Calculated properties

With DFT-r2SCAN, we obtain for Y$_{2}$Fe$_{2}$In [Cmmm] a magnetic moment at the Y site of -0.23 Bohr magnetons, a magnetic moment at the Fe site of 2.62 Bohr magnetons and a magnetic moment at the In site of -0.03 Bohr magnetons.
With DFT-r2SCAN, we obtain for VCoNiZn [P4mm] a magnetic moment at the V site of 0.48 Bohr magnetons, a magnetic moment at the Co site of 1.32 Bohr magnetons and a magnetic moment at the Ni site of 0.39 Bohr magnetons.
With r2SCAN+U, we obtain for CaNi2O4 [Pbcm] a magnetic moment at the Ni site of 1.04 Bohr magnetons.
Calculations on Ca2NiRh [R3m] with r2SCAN+rVV10 yield a magnetic moment at the Ni site of 0.20 Bohr magnetons and a magnetic moment at the Rh site of 0.11 Bohr magnetons.
With DFT-r2SCAN, we obtain for FePt$_{2}$Ag [R$\bar{3}$m] a magnetic moment at the Fe site of 3.27 Bohr magnetons and a magnetic moment at the Pt site of 0.29 Bohr magnetons.
With DFT-r2SCAN, we obtain for NbFeNi$_{2}$ [I4/mmm] a magnetic moment at the Nb site of -0.36 Bohr magnetons, a magnetic moment at the Fe site of 2.51 Bohr magnetons and a magnetic moment at the Ni site of 0.17 Bohr magnetons.
With r2SCAN+U, we obtain for PuP$_{4}$O$_{12}$ [C2/m] a magnetic moment at the Pu site of 3.61 Bohr magnetons.
With r2SCAN+U, we obtain for LaMnO$_{3}$ [P4/mbm] a magnetic moment at the Mn site of 3.48 Bohr magnetons. When LaMnO3 (perovskite, Pnma) is measured, the ordered moment is 3.9 μB (for Mn).